Within DFT (r2SCAN), P at the coincidence boundary between Ir (111) and TiN (001) (on the highest-compression Ir site, 1 solute per 1.02 nm², 16:11 surface-cell ratio, 4.3° in-plane rotation, TiN under 3.6% and 0.3% strain) (remark: not checked against measurements; an idealized interface, with no sites tried inside the TiN) is found to have a segregation energy relative to a substitutional site in bulk Ir (negative = favorable segregation) of -0.46 eV.
the protonolysis reaction Nb(CH3)3Cl2(g) + HCOOH(g) → Nb(HCOO)(CH3)3Cl(g) + HCl(g) was studied in ωB97M-V//ωB97X-D3(BJ), where its κ_Eck at 100 °C for the highest-lying TS equals 1, its κ_Eck at 200 °C for the highest-lying TS equals 1, its κ_Eck at 300 °C for the highest-lying TS equals 1 and its κ_Eck at 400 °C for the highest-lying TS equals 1.
the transfer of one hydrogen atom from N2H4* to the surface, leaving NH2NH*, on Ru(10-15) initially covered with 1.8 Cp rings/nm² (slab area 1.69 × 10⁻¹⁴ cm² per cell) was studied in optB88-vdW//rev-vdW-DF2 (remark: the same calculation in rev-vdW-DF2 missed its lab check on clean surfaces' barriers), where its E_TS − E_IS, with the adsorbed reactant as initial state equals 0.64 eV and its reverse barrier height, E_b,rev, from products at infinite separation on the surface equals 1.21 eV.
(10-10) cleavage of Mg (magnesium) (P63/mmc) was studied in DFT (r2SCAN) (remark: this method missed its lab check; leaves out plastic flow and lattice trapping), where its minimum Griffith mode-I fracture toughness over crack-front directions equals 0.291 MPa m^0.5 and its highest mode-I Griffith critical stress intensity K_G among all crack-front directions equals 0.298 MPa m^0.5.
A surface O atom (bonded to 3 La, and to Al of the adsorbate; 0.3 Å below the adsorbate-free surface's top heavy atom) beside the adsorbed product of the step O-AlCl2* + H2O → O-AlCl(OH)* + HCl (earlier: AlCl3 monomer binds at O-H and loses Cl as HCl) on (0001) face of hexagonal-phase La2O3 after hydroxylation, with OH at an areal density of 10.0 nm⁻² (adsorption density 0.83 nm⁻²) was studied in r2SCAN on r2SCAN+rVV10 geometries (remark: one of several forms of this termination; the surface is metastable, as it has a lower form; the product may have lower forms; a little less sure, as it converged slowly), where its q_Bader(O) with the core hole (hole charge included) equals -0.88 e.
Within harmonic transition-state theory on RPBE//rev-vdW-DF2, the reaction Cu(Me-amd)* → Cu* + Me-amd* on Al-terminated θ-CuAl2(001) precovered with 2.2 Me-amd per nm² (1.83 nm² cell, Me-amd: N,N'-dimethylacetamidinate) (remark: the surface itself rearranges; it may split as it lands; the layer has a lower arrangement that the search missed; the saddle has no imaginary mode on a rigid slab; may be too fast, as any rise to the separated fragments isn't counted) is found to have a base-10 logarithm of the forward reaction rate constant in s⁻¹ at 200 °C of 13.0, a base-10 logarithm of the forward reaction rate constant in s⁻¹ at 300 °C of 13.1 and a base-10 logarithm of the forward reaction rate constant in s⁻¹ at 400 °C of 13.1.
An O atom (bonded to 4 Zn at 1.95 to 2.02 Å) (the higher in coupling of 2 such) in amorphous Ga-Zn oxide (Ga:Zn = 1:5) (defect-free, quenched sample 3) was studied in HSE06 on r2SCAN geometries (remark: such values missed their lab check; a learned potential made the glass), where its oxygen-17 quadrupolar coupling C_Q equals 2.18 MHz.
An Al atom (in C4H10AlO; bonded to O and C, and to 2 O of the surface) of the adsorbed product of the step AlMe2(OiPr) → AlMe(OiPr)* + Me* on wurtzite (B4) ZnO with a bare (10-10) surface (adsorption density 0.75 nm⁻²) was studied in r2SCAN+rVV10 (remark: the product may have lower forms), where its length of the Al–O bond equals 1.81 angstrom, its length of the Al–C bond equals 1.95 angstrom, its shortest Al–O bond length to the surface equals 1.81 angstrom, its maximum bond length r_max(Al–O_surf) equals 1.88 angstrom and its vertical position with respect to the top non-H surface atom prior to adsorption equals 1.3 angstrom.
Within DD-PBE0 on HSE06 geometries, Ti on Zr's site next to a vacancy of O in monoclinic ZrO2 (P21/c) (charge 0, spin 1, on the O site with 3 Zr at a mean 2.09 Å, about C1 symmetry, nucleus: Ti with 6 O at 2.04 to 2.28 Å, part of the defect and with the most spin) (remark: transition-metal guests' couplings missed their lab check; much of the isotropic part may be the PAW potential's error; the orbital term is left out, and may be large) is found to have an A_iso(⁴⁷Ti) of 13.1 MHz.
Within r2SCAN+rVV10, the band of the bend of NH bonded to two Si (the higher in wavenumber of 2 such; 3 modes per cell) at the reacting site after the step N-H* + SiHCl3 → N-SiHCl2* + HCl on (0001) face of beta-Si3N4 carrying 6.0 NH2 sites and 6.0 NH sites per nm² (computational cell 1.5 nm² in area) (remark: not checked against measurements; the product may have lower forms) is found to have an I_IR per cell (E ⊥ surface) of 160 km/mol.
Within optB88-vdW//rev-vdW-DF2, ring cleavage of surface-bound cyclo[CCCHCCH(O)CH] to give the open-chain species CHCCCHCCHO* on Ir(100) (remark: not checked against measurements) is found to have a reaction energy E_rxn, non-interacting separate adsorbates of -1.74 eV.
Within DFT (r2SCAN), the Ta–F complex (Ta_Hf–F_O) in ordered Hf0.5Zr0.5O2 (Pc) (chemically ordered alloy, most stable configuration at every charge state) (remark: not checked against measurements) is found to have a P_min (q = -2, E_F at VBM), lowest principal value of the elastic dipole tensor P_ij (P > 0 for expansion) of -6.0 eV, an elastic dipole tensor, middle principal component, q = -2, E_F at VBM, positive if the defect expands the lattice of 6.0 eV and a maximum eigenvalue of the elastic dipole tensor P_ij for q = -2 and E_F = E_VBM (positive = expansive) of 15.9 eV.